Task: estimate the r²SCAN+rVV10 result for CdGeI$_{4}$ (space group C2/m, no. 12).
Answer: exfoliation energy 13.0 meV/Å², exfoliation energy 67 meV/atom and layer ionisation energy 6.10 eV

Q: What does r²SCAN with HSE06 band edges give for interstitial H in Zn2MoO4(TeO3) (space group P21)?
A: The transition level above valence band (+1/0) is 3.47 eV and the transition level below conduction band (+1/0) is 1.33 eV.